First-principles data

With HSE06 hybrid DFT, we obtain for oxygen vacancy near the GeO₂/Ge(111) interface (layer: amorphous GeO₂, distance from interface 1: 1.4 Å, bonded atoms: 2 Ge) (remark: one site in one model; one charge is only metastable; not converged with the cell's size; this method missed its lab check) an E(+1/0) − EV, with EV of amorphous GeO₂ of 1.82 eV and a CTL (+1/0) depth below the a-GeO₂ CBM of 3.36 eV.